DFT results

Cu3SbTe4 [I-42m]
functional: PET-OMat-S (machine-learned potential)
Hill shear modulus: 14.31 GPa
Hill-averaged Young's modulus: 39.21 GPa
C11: 64.78 GPa
C12: 43.12 GPa
C13: 43.45 GPa
C33: 61.03 GPa

rhombohedral RuCo2PtAl4 [R-3m]
functional: MACE-MPA-0 (machine-learned potential)
Hill shear modulus: 81.07 GPa
Hill-averaged Young's modulus: 212.3 GPa
C11: 315.1 GPa
C12: 135.4 GPa
C13: 110.7 GPa
C33: 327.1 GPa

tetragonal Ga2Al3N4P [I-4m2]
functional: SevenNet-l3i5 (machine-learned potential)
remark: doubtful: it relaxed to a cell whose proportions differ from the given one's by over 8%
Hill shear modulus: 59.97 GPa
Hill-averaged Young's modulus: 157.9 GPa
C11: 248.8 GPa
C12: 57.94 GPa
C13: 119.9 GPa
C33: 200.4 GPa

tetragonal MnCoPd2Ni8 [I4mm]
functional: MACE-MPA-0 (machine-learned potential)
Hill shear modulus: 85.62 GPa
Hill-averaged Young's modulus: 223.3 GPa
max. Γ phonon freq. (computed cell): 252.0 cm^-1
excess enthalpy over a mechanical mixture of P4mm CoPdNi4 and P4mm MnPdNi4: -9.985 meV atom⁻¹
νH: 0.304
polycrystalline longitudinal elastic wave velocity vl: 5.741 km s⁻¹

orthorhombic MgZn7SeTe7 [Pmm2]
functional: HSE06
Hill shear modulus: 23.03 GPa
Hill-averaged Young's modulus: 59.47 GPa
excess enthalpy over a mechanical mixture of Pmm2 Mg8SeTe7 and Pmm2 Zn8SeTe7: -7.878 meV atom⁻¹
νH: 0.291
polycrystalline longitudinal elastic wave velocity vl: 3.861 km s⁻¹
vt (polycrystal): 2.095 km s⁻¹

Nb4Pt [Fmmm]
functional: SevenNet-l3i5 (machine-learned potential)
Hill shear modulus: 24.22 GPa
Hill-averaged Young's modulus: 69.65 GPa
νH: 0.438
polycrystalline longitudinal elastic wave velocity vl: 4.546 km s⁻¹
vt (polycrystal): 1.512 km s⁻¹
θD^el: 196.3 K

monoclinic Pd4Ag2Au [C2]
functional: EAM (force field)
Hill shear modulus: 39.91 GPa
Hill-averaged Young's modulus: 110.7 GPa
max. Γ phonon freq. (computed cell): 198.8 cm^-1
excess enthalpy over a mechanical mixture of Immm Pd4Au3 and Immm Pd4Ag3: -3.985 meV atom⁻¹
νH: 0.387
polycrystalline longitudinal elastic wave velocity vl: 4.113 km s⁻¹

rhombohedral Co2MoSi3 [R3m]
functional: PBEsol
Hill shear modulus: 108.5 GPa
Hill-averaged Young's modulus: 277.4 GPa
C11: 358.3 GPa
C12: 144.1 GPa
C13: 123.4 GPa

monoclinic V6Mo [C2/m]
functional: PET-MAD-S 1.6 (machine-learned potential)
Hill shear modulus: 38.29 GPa
Hill-averaged Young's modulus: 105.5 GPa
νH: 0.378
polycrystalline longitudinal elastic wave velocity vl: 5.321 km s⁻¹
vt (polycrystal): 2.356 km s⁻¹
θD^el: 329.9 K

orthorhombic MgNiPd3Ag4 [Imm2]
functional: SevenNet-l3i5 (machine-learned potential)
Hill shear modulus: 33.31 GPa
Hill-averaged Young's modulus: 90.96 GPa
max. Γ phonon freq. (computed cell): 232.0 cm^-1
excess enthalpy over a mechanical mixture of I4/mmm MgPd4Ag4 and I4/mmm MgNi4Ag4: 19.3 meV atom⁻¹
νH: 0.365
polycrystalline longitudinal elastic wave velocity vl: 4.077 km s⁻¹

trigonal AlGeO3 [P-31m]
functional: SevenNet-l3i5 (machine-learned potential)
Hill shear modulus: 64.04 GPa
Hill-averaged Young's modulus: 164.6 GPa
C11: 283.6 GPa
C12: 88.19 GPa
C13: 54.94 GPa
C33: 207.8 GPa

Ba2Pd6CuP [R-3m]
functional: PET-OMat-S (machine-learned potential)
Hill shear modulus: 19.37 GPa
Hill-averaged Young's modulus: 53.81 GPa
C11: 113.7 GPa
C12: 64.52 GPa
C13: 66.07 GPa
C33: 108.5 GPa

hexagonal Sc3RuGa2Al3 [P-62m]
functional: MACE-MPA-0 (machine-learned potential)
Hill shear modulus: 56.10 GPa
Hill-averaged Young's modulus: 139.1 GPa
C11: 150.5 GPa
C12: 44.51 GPa
C13: 67.28 GPa
C33: 143.9 GPa

Ag3Al4 [R-3m]
functional: MACE-MPA-0 (machine-learned potential)
Hill shear modulus: 26.83 GPa
Hill-averaged Young's modulus: 72.77 GPa
C11: 106.8 GPa
C12: 67.41 GPa
C13: 64.59 GPa
C33: 163.7 GPa

tetragonal HfTi2Zn3 [P4/mmm]
functional: PBEsol
Hill shear modulus: 52.40 GPa
Hill-averaged Young's modulus: 138.1 GPa
C11: 153.0 GPa
C12: 112.0 GPa
C13: 114.2 GPa
C33: 151.1 GPa

tetragonal LaYAg2 [P4/mmm]
functional: PET-OMat-S (machine-learned potential)
Hill shear modulus: 20.40 GPa
Hill-averaged Young's modulus: 54.60 GPa
C11: 75.77 GPa
C12: 44.44 GPa
C13: 45.75 GPa
C33: 83.91 GPa

AgCuNiSn [R-3m]
functional: PET-OMat-S (machine-learned potential)
Hill shear modulus: 28.89 GPa
Hill-averaged Young's modulus: 79.94 GPa
C11: 175.6 GPa
C12: 93.78 GPa
C13: 74.98 GPa
C33: 191.4 GPa

CsRb2Ag3P2 [R-3m]
functional: r²SCAN
Hill shear modulus: 11.46 GPa
Hill-averaged Young's modulus: 29.87 GPa
C11: 39.41 GPa
C12: 13.27 GPa
C13: 19.56 GPa
C33: 46.37 GPa

rhombohedral H6SeSBr2 [R3m]
functional: vdW-DF3-opt1
remark: doubtful: it relaxed to a cell whose proportions differ from the given one's by over 8%
Hill shear modulus: 9.14 GPa
Hill-averaged Young's modulus: 23.61 GPa
C11: 44.25 GPa
C12: 15.11 GPa
C13: 14.21 GPa
C33: 16.73 GPa

tetragonal Ba2TiSnO6 [P4/mmm]
functional: r²SCAN
Hill shear modulus: 108.8 GPa
Hill-averaged Young's modulus: 268.8 GPa
C11: 320.1 GPa
C12: 86.96 GPa
C13: 102.1 GPa
C33: 297.8 GPa

Sc5RuPd4 [P4/mmm]
functional: PET-OMat-S (machine-learned potential)
Hill shear modulus: 40.95 GPa
Hill-averaged Young's modulus: 109.7 GPa
C11: 168.8 GPa
C12: 81.49 GPa
C13: 93.40 GPa
C33: 148.2 GPa

rhombohedral Ba3La4O9 [R3]
functional: SevenNet-l3i5 (machine-learned potential)
Hill shear modulus: 31.85 GPa
Hill-averaged Young's modulus: 85.00 GPa
C11: 141.8 GPa
C12: 73.24 GPa
C13: 48.86 GPa
C33: 145.2 GPa

monoclinic ordered MoSe1.25Te0.75 [Cm]
functional: rVV10
Hill shear modulus: 28.73 GPa
Hill-averaged Young's modulus: 71.10 GPa
νH: 0.237

tetragonal GeS2 [I-42d]
functional: PBEsol
Hill shear modulus: 13.84 GPa
Hill-averaged Young's modulus: 34.10 GPa
C11: 40.89 GPa
C12: -1.55 GPa
C13: 23.23 GPa
C33: 40.90 GPa
experiment: GeS2 (amorphous): shear modulus 6.06 GPa (glass, listed for glass transition range), Young's modulus 20 GPa